DFT results

[r²SCAN+rVV10] Zn2PdIrS5 (Pm): formation energy = -0.63 eV/atom
[DFT (r2SCAN)] AlCrN4Zn3 (P1) (remark: the magnetic order is undecided): net magnetic moment = 0.11 μB/atom
[DFT (r2SCAN)] HfMn4Nb (R3m): formation energy = -0.07 eV/atom
[DFT (r2SCAN)] Mn4AlSnGe (P4/nmm): volume = 15.9 Å³/atom